Calculated properties

crystal; space group; case; theory; remark; result
sphalerite ZnTe; -; nickel on the zinc site; r²SCAN+rVV10; -; "nearest-neighbor Ni-Te distance (charge state 0) 2.55 Å; magnitude of the Ni displacement from its lattice site for defect charge 0 0.10 Å; nearest-neighbor Ni-Te distance (charge state -1) 2.53 Å; magnitude of the Ni displacement from its lattice site for defect charge -1 0.03 Å"
α-GeTe; R3m; nickel on the germanium site; DD-RSH-CAM; -; "nearest-neighbor Ni-Te distance (charge state 0) 2.76 Å; magnitude of the Ni displacement from its lattice site for defect charge 0 0.04 Å"
Ni on Mo's site in free-standing monolayer 2H-MoTe2; -; -; HSE06; such sites, shapes and spins missed their lab check; "Ni–Te bond length to the nearest neighbor (q = +2) 2.55 Å; net Bader charge of Ni in the +2 charge state -0.04 e; Ni–Te bond length to the nearest neighbor (q = +1) 2.58 Å; net Bader charge of Ni in the +1 charge state 0.00 e; Ni–Te bond length to the nearest neighbor (q = 0) 2.55 Å; net Bader charge of Ni in the 0 charge state -0.01 e"